Calculated properties

According to PBEsol on r2SCAN+rVV10 geometries, a polar o-phase (Pca21) Hf0.5Zr0.5O2 (001) layer between two grounded Si-terminated CoSi2 (001) contacts (10 cation planes thick, ordered alloy, fluorite-type CoSi2 strained to fit the film, abrupt single-domain model, polarization counted from cubic fluorite) (remark: not checked against measurements; the electrode is strained by up to 5.1%) has a normal component of the electric field within the film (negative if directed against the polarisation) of -0.1 MV/cm.